Calculated properties

1. peroxide defect formed by hole self-trapping (charge state +2) in a-InGaZnO₄, mean over sites at the top of the valence band: HSE06 hybrid DFT (remark: a learned potential made the glass; not checked against measurements, and a related check on crystals missed) trap depth Ec − Et (+2/0) 1.69 eV, trap level Et − Ev (+2/0) 0.80 eV